DFT results

## the aqueous cleavage of the Si-C bond of Si(OH)3-CH2Si(OH)3 (a cluster model of SiC or SiCO) by water, 3 further explicit waters, in pure water, associative path
PBE0-D3(BJ)/SMD//B3LYP-D4 results
remark: this method missed its lab check
Gibbs energy of the reactant complex relative to the separated reactants (25 °C): 2.1 kJ/mol
Gibbs energy of the intermediate relative to the separated reactants (adduct, 25 °C): 95.4 kJ/mol
Gibbs energy of the second transition state relative to the separated reactants (Si-C breaks and 3 H transfers, 25 °C): 164.0 kJ/mol
Gibbs energy of the product complex relative to the separated reactants (25 °C): -75.1 kJ/mol

## the aqueous cleavage of the Al-As bond of Al(OH)2(H2O)-AsH2 (a cluster model of AlAs) by water, 3 further explicit waters, in pure water, hydrolysis
LC-ωPBE-D3(BJ)/SMD//B3LYP-D4 results
remark: this method missed its lab check; the change with temperature is unreliable; the metal has fewer neighbors than in many solids, so may react far more easily than its film; the metal may hold too few waters; ωB97M-V's barriers on metals are below measured ones
log10 of the Eyring rate per bond in s⁻¹ (80 °C, in pure water): 6.1
log10 of the Eyring rate per bond in s⁻¹ (160 °C, in pure water): 6.3

## Ti diffusion along the coincidence interface of Ru(0001) with N-terminated TiN(111), matched at 16:13 surface cells, rotated by 13.9°, TiN strained by 0.3% and 0.3%
PBEsol results
remark: the same calculation in r2SCAN missed its lab check; an idealized interface
energy of the substitutional Ti above the most stable state of Ti there: 0.00 eV
energy of the pair of substitutional Ti and a vacancy on Ru sites above the most stable state of Ti there: 1.30 eV

## glassy In₂O₃, In atom (with a share of the trapped electrons; neighbours O at 2.15, 2.24, 2.24 and 2.34 Å; nearest metal In at 3.10 Å; 3.28 Å from the defect) at interstitial H (charge -1; as a hydroxyl; nearest metals In at 2.5 Å, In at 2.6 Å, In at 2.6 Å, In at 2.7 Å and In at 3.0 Å)
r2SCAN ΔSCF results
remark: not checked against measurements; a learned potential made the glass; it may ionize in a larger cell; metals trap two of the electrons, and in HSE06 such forms are almost never as stable as charge +1; includes a lasting rearrangement of the glass; without the cell's charged background, about 0.2 eV higher per unit of positive charge
core-level In 3d binding-energy shift (relative to its element's mean in the defect-free film): -0.58 eV

## w-AlN, Cr(Al) defect, charge 0, spin 3/2, about Cs symmetry, nucleus: N with 3 Al at 1.89 Å and 1 Cr at 1.97 Å, 1.97 Å from the atom with the most spin
DD-PBE0 on HSE06 geometries results
isotropic ¹⁴N hyperfine coupling a: -3.09 MHz
axial ¹⁴N hyperfine coupling b (A∥ = a + 2b): -0.84 MHz
quadrupole coupling eQVzz/h of ¹⁴N: 0.69 MHz
net spin on the atom (in its Voronoi cell): 0.011 electrons

## rocksalt ZrN (Fm3̄m, no. 225), Ti(Zr) defect
r2SCAN results
remark: not checked against measurements
isotropic principal value of the elastic dipole (positive if it expands the crystal): -7.2 eV

## InAl7N8 (Cm), Ce on In's site, an ordered alloy
HSE06 results
remark: not checked against measurements
highest stable charge: 1 e
lowest stable charge: 0.00 e

## AlClF₂ adsorbed on the Al-terminated NiAl(100) surface
detailed balance with unit sticking on RPBE//rev-vdW-DF2 results
remark: the same calculation in rev-vdW-DF2 missed its lab check on binding energies
log10 of the desorption rate constant in s⁻¹ (200 °C): -3.9
log10 of the desorption rate constant in s⁻¹ (300 °C): -0.3
log10 of the desorption rate constant in s⁻¹ (400 °C): 2.2

## Ru diffusion along the Σ5 (001) twist grain boundary in fcc Ir
RPBE results
remark: the same calculation in r2SCAN missed its lab check
activation energy including any defect formation (along [310]): 2.55 eV
activation energy including any defect formation (along [-130]): 2.58 eV

## a-In–Ga–Zn–O with cation ratio In:Ga:Zn = 1:4:1, Ga atom (bonded to 4 O; 2.60 Å from the defect) at interstitial H (charge -1; as a hydroxyl; nearest metals Ga at 2.3 Å, Zn at 2.6 Å, Ga at 2.6 Å, In at 2.8 Å and Zn at 2.9 Å)
r2SCAN results
remark: not checked against measurements; a learned potential made the glass; metals trap two of the electrons, and in HSE06 such forms are almost never as stable as charge +1; includes a lasting rearrangement of the glass; without the cell's charged background, about 0.2 eV higher per unit of positive charge; with the core hole its sign may differ
initial-state Ga 1s binding-energy shift (relative to its element's mean in the defect-free film): 0.19 eV
initial-state Ga 1s binding-energy shift (relative to the same atom without the defect): 0.02 eV

## a-In–Ga–Zn–O with cation ratio In:Ga:Zn = 3:2:1, O atom (bonded to 3 In; 3.18 Å from the defect) at an O vacancy holding one H (charge -1; as H on metal; the missing O was bonded to 2 In and 2 Ga; nearest metals Ga at 1.6 Å, Ga at 1.7 Å, In at 2.5 Å, In at 2.9 Å and In at 3.5 Å)
r2SCAN results
remark: such values missed their lab check; a learned potential made the glass; metals trap two of the electrons, and in HSE06 such forms are almost never as stable as charge +1; includes a lasting rearrangement of the glass
quadrupole coupling C_Q of ¹⁷O: 5.13 MHz
field-gradient asymmetry η: 0.39

## amorphous oxide of In and Ga in the atomic ratio 1:1, In atom (bonded to 4 O; to 5 O without the defect; 2.33 Å from the defect) at an O vacancy (charge 0; the missing O was bonded to 3 In and 1 Ga; nearest metals Ga at 1.6 Å, In at 2.1 Å, In at 2.3 Å, In at 2.6 Å and In at 3.2 Å)
HSE06 on r2SCAN geometries results
remark: such values missed their lab check, which had only other elements; a learned potential made the glass
quadrupole coupling C_Q of ¹¹⁵In: 220 MHz

## the gas-phase ligand exchange TiBr4 + TiCl4 → TiBr3Cl + TiBrCl3
ωB97X-D3(BJ) results
Ti-Cl distance (new bond in the first product): 2.15 Å
Ti-Cl Mayer bond order (new bond in the first product): 1.23
Hirshfeld charge on the Ti in the first product: 0.33 e
Ti-Br distance (new bond in the second product): 2.30 Å
Ti-Br Mayer bond order (new bond in the second product): 1.21
Hirshfeld charge on the Ti in the second product: 0.39 e

## zincblende SiGe, P(Ge)–V(Ge) complex, ordered alloy, total magnetic moment 0 μB for q = +1 and 1 μB for q = 0, metastable configuration for q = 0
HISS results
remark: the same atoms are lower as another defect; such values missed their lab check
relaxation energy (charge +1, from the geometry of charge 0): 0.16 eV
Huang Rhys factor (charge +1, from the geometry of charge 0): 17
effective phonon energy (charge +1, along the +1/0 configuration coordinate): 10 meV
relaxation energy (charge 0, from the geometry of charge +1): 0.24 eV
Huang Rhys factor (charge 0, from the geometry of charge +1): 20
effective phonon energy (charge 0, along the +1/0 configuration coordinate): 12 meV

## Nb₂N (P3̄1m, no. 162), Naᵢ defect
r2SCAN results
Bader charge of Na: 0.66 e
magnetic moment of Na: 0 μB
relaxation volume: 11.8 Å³
shortest Na-Nb distance: 2.31 Å
shortest Na-N distance: 2.46 Å

## amorphous SiO2 with 4.1 OH per nm², band of the rock of CH3 bonded to N (mixed with the antisymmetric N-C stretch of CH3 bonded to N; the 2nd highest in wavenumber of 4 such; 2 modes per cell) at the reacting site before the step O-H* + O-SiMe2(NMe2)* → (O)2SiMe2* + HNMe2 (earlier: SiMe2(NMe2)2 binds at O-H and loses NMe2 as HNMe2), 1.5 nm² cell
PBEsol results
remark: not checked against measurements; one small patch, and a learned potential made the glass
infrared intensity (per cell, field normal to the surface): 49 km/mol